{"formula": "OH-terminated α-cristobalite SiO2(101) with 4.9 single Si-OH groups per nm²", "case": "band of the O-H stretch of OH bonded to Hf (the 3rd highest in wavenumber of 3 such; one mode per cell) at the reacting site before the step Hf-O-H* + SiH(NMe2)3 → Hf-O-SiH(NMe2)2* + HNMe2 (earlier: HfCl4 binds at O-H and loses Cl as HCl, then H2O replaces the grafted group's Cl with OH, releasing HCl (three times)), 1.6 nm² surface cell", "xc": "r2SCAN+rVV10", "remark": "not checked against measurements", "infrared intensity I⊥ (per cell, field perpendicular to the surface plane) [km/mol]": 19}